1. MgP2O6 in C2/c, #15, temperature: 300: Boltzmann equation in PET-MAD, on a structure that the potential relaxed and DFT didn't relative coherence contribution to the lattice thermal conductivity at room temperature (BTE, machine-learned potential) 6 %, fraction of the scattering of heat-carrying phonons arising from four-phonon (4ph) processes at room temperature in a Boltzmann transport calculation with a machine learning interatomic potential (MLIP) 16 %, thermal-conductivity-weighted median phonon mean free path at room temperature from the BTE with a machine-learning interatomic potential 12.4 nm
2. Li4Pb2Si3O12 in R-3c, #167: r2SCAN, averaged at 300 K mean hole effective mass mh* 3.33 m0
3. Rh2Pd2Be3Al in P4/mmm, #123: DFT (r2SCAN) atomic volume 12 Å³/atom
4. LiSbO3 in Pnma, #62: DFT (r2SCAN) pressure dependence of the mean index of refraction d⟨n⟩/dP -3.29 10⁻³ per GPa, maximum stress-optic constant C 4.64 per TPa, max. AOFM for longitudinal acoustic waves 1.51 10⁻¹⁵ s³/kg, maximum Brillouin figure of merit n⁷p²/(ρv) 30.5 10⁻⁹ m² s/kg